Simulation summary

PBEsol predicts that P at the Σ3 (110) twist grain boundary in bcc Mo (one solute atom per 0.84 nm²) (remark: the same calculation in r2SCAN missed its lab check) has a solute segregation energy to the lowest-energy site from a substitutional site in bulk Mo (negative if bound) of -0.38 eV.